First-principles data

Q: What does r2SCAN meta-GGA give for LuPdZn₂ [Fm3̄m, no. 225]?
A: The magnetic moment per atom is 0.0 Bohr magnetons per atom.

Task: estimate the DFT (PBE) result for chromium germanium carbide MAX phase.
Answer: magnetic moment per atom 0.0 Bohr magnetons per atom

Task: estimate the r2SCAN+rVV10 result for Rb₂MgSnO₄ [Pnnm, no. 58].
Answer: magnetic moment per atom 0.0 Bohr magnetons per atom

Task: estimate the r2SCAN+rVV10 result for K₂NaGaP₂ [Ibam, no. 72].
Answer: magnetic moment per atom 0.0 Bohr magnetons per atom

Q: What does r2SCAN meta-GGA give for NiZr₂S₄ [Cm, no. 8]?
A: The magnetic moment per atom is 0.0 Bohr magnetons per atom.

Q: What does r2SCAN+rVV10 give for TiOCl (titanium(III) oxide chloride) [Pmmn, no. 59]?
A: The magnetic moment per atom is 0.0 Bohr magnetons per atom.

Task: estimate the r2SCAN meta-GGA result for Mn4PdPt [P4/mmm].
Answer: magnetic moment per atom 0.0 Bohr magnetons per atom

Q: What does r2SCAN meta-GGA give for LiLa2BiO6 [P21/c]?
A: The magnetic moment per atom is 0.0 Bohr magnetons per atom.

Task: estimate the r2SCAN meta-GGA result for Ni₄GaSi [Pmn2₁, no. 31].
Answer: magnetic moment per atom 0.0 Bohr magnetons per atom

Q: What does r2SCAN+rVV10 give for Tl₂Hg₃O₄ [C2/c, no. 15]?
A: The magnetic moment per atom is 0.0 Bohr magnetons per atom.

Q: What does r2SCAN+rVV10 give for Cs₃As (tricesium arsenide) [Pm3̄m, no. 221]?
A: The magnetic moment per atom is 0.0 Bohr magnetons per atom.

Q: What does HSEsol give for TlMgBr₃ [Pnma, no. 62]?
A: The magnetic moment per atom is 0.0 Bohr magnetons per atom.

Q: What does DFT (PBE) give for TlAg3Se2 [P-3m1]?
A: The magnetic moment per atom is 0.0 Bohr magnetons per atom.

Task: estimate the r2SCAN meta-GGA result for orthorhombic perovskite calcium zirconium trioxide.
Answer: magnetic moment per atom 0.0 Bohr magnetons per atom

Q: What does r2SCAN+rVV10 give for Na₂MnGe₂Se₆ [I4/mcm, no. 140]?
A: The magnetic moment per atom is 0.0 Bohr magnetons per atom.

Task: estimate the DFT (PBE) result for Zr₂V₄N₃ [P4̄2₁m, no. 113].
Answer: magnetic moment per atom 0.0 Bohr magnetons per atom